Computed values

According to r²SCAN, Cu<sub>2</sub>Sc<sub>2</sub>Y (Cmcm, No. 63) has an electrons outside the atoms per formula unit of 0.24.

According to r²SCAN+rVV10, Ra<sub>6</sub>S<sub>5</sub> (C2/m, No. 12) has an electrons per atom (filled shells, S 3p) of 5.5 and a band centre from the Fermi level (filled shells, S 3p) of -3.49 eV.

According to r²SCAN+rVV10, In4BiTe2 (C2/m) has an elastic constant (C46) of 5.0 GPa.

At the r²SCAN level, A-type Pr<sub>2</sub>O<sub>3</sub> shows a bulk modulus of 130 GPa.

According to r²SCAN, Au<sub>3</sub>Ag<sub>7</sub> (C2/m, No. 12) has an elastic constant (C11) of 168 GPa, an elastic constant (C12) of 105 GPa, an elastic constant (C13) of 81.7 GPa, an elastic constant (C22) of 143 GPa, an elastic constant (C23) of 103 GPa and an elastic constant (C33) of 167 GPa.

According to r²SCAN+rVV10, PaBa<sub>2</sub>K<sub>3</sub>S<sub>6</sub> (C2/m, No. 12) has a volume of 30.1 Å³/atom.

According to r²SCAN, CuPd<sub>8</sub>Te<sub>2</sub> (Immm, No. 71) has a permittivity at 633 nm (ε1) of -8.0 and a permittivity at 633 nm (ε2) of 18.

According to r²SCAN+U, CuIr2O6 (P321) has a sizes of spin moments (with spin-orbit coupling, Cu) of 0.79 μB and a net spin moment (with spin-orbit coupling) of 1.77 μB per formula unit.

At the r²SCAN level, ScRh4 (I4/m) shows an absorption of a small sphere in water (400 to 700 nm) of 7.8 μm²/μm³ and an absorption of a small sphere in water (700 to 1350 nm) of 2.3 μm²/μm³.

According to r²SCAN, CoSn2 (I4/mcm) has a log moment slope with log volume of 5.15 and a hydrostatic bulk modulus of 105 GPa.

At the r²SCAN level, Pt<sub>9</sub>VSc<sub>2</sub> (P4/mmm, No. 123) shows a states at Fermi level with spin-orbit coupling of 0.65 per eV per atom and a cohesive energy with spin-orbit coupling of 5.81 eV/atom.

At the r²SCAN level, the 119Sn Mössbauer spectrum of CePt2Sn2 (P4/nmm) shows a mean isomer shift against CaSnO3 or SnO2 of 1.56 mm/s.

According to r²SCAN, BaRu4Si4 (P42/n) has a mean Bader basin volume (Ba) of 23.9 Å³, a mean Bader basin volume (Ru) of 19.1 Å³ and a mean Bader basin volume (Si) of 13.3 Å³.

According to r²SCAN+U, Sr3CoPtO6 (C2/c) has an electron mass (at 11° from the normal to the ab plane) of 1.7 m_e, an electron mass (at 11° from a) of 12 m_e and an electron mass (along b) of 16 m_e.

According to r²SCAN, Cu<sub>2</sub>Pd<sub>5</sub>Mg (I4/mmm, No. 139) has a plasma frequency of 5.81 eV, a rms Fermi velocity of 5.36 ×10⁵ m/s, a resistivity times mean free path of 8.84 ×10⁻¹⁶ Ω m², a lowest plasma frequency of 5.31 eV, a highest plasma frequency of 6.04 eV and a resistivity times mean free path along best axis of 7.85 ×10⁻¹⁶ Ω m².

At the r²SCAN level, Rh<sub>3</sub>Co<sub>3</sub>Nb<sub>2</sub> (Pmmm, No. 47) shows a reflectance (450 nm) of 65 %, a reflectance (550 nm) of 66 %, a reflectance (633 nm) of 64 % and a reflectance (650 nm) of 64 %.